Calculated properties

Task: estimate the r2SCAN result for BaB2Se6 (space group Cmce).
Answer: electron mass parallel to the b-axis 1.1 m₀, electron effective mass along the c axis 1.1 m₀ and a-axis electron effective mass 3.6 m₀